First-principles data

At the PBE+U level, the potassium magnesium cobalt fluoride K₄MgCo₃F₁₂ (space group C2) shows a magnetic moment per atom of 0.15 μB/atom.